Computed values

tetragonal KBH4
functional: optB86b-vdW
energy of formation: -0.43 eV/atom
observed: KBH4 (Fm-3m): formation enthalpy -227.4 kJ/mol, or -0.3928 eV/atom (298 K)